Computed values

[rev-vdW-DF2] Pb4S3Se in Imm2: unit-cell edge length a = 4.173 angstrom, length of lattice vector b = 8.671 angstrom, c-axis lattice parameter = 11.79 angstrom, density = 7.815 g cm⁻³, average distance from each atom to its closest neighbor = 2.746 angstrom
[DFT-PBEsol] CaCu5-type LaCo5, -1% uniaxial strain along [1-100]: unit-cell edge length a = 4.914 angstrom, c-axis lattice parameter = 3.946 angstrom, density = 8.659 g cm⁻³, average distance from each atom to its closest neighbor = 2.496 angstrom, minimum first-shell coordination distance d_min of Co = 2.416 angstrom, distance from Co to its farthest first-shell neighbor = 2.485 angstrom; vs measured: unstrained LaCo5 (P6/mmm): a = 5.108, c = 3.95 Å (degassed, hydrogen removed), density = 8.03 g/cm³ (X-ray density)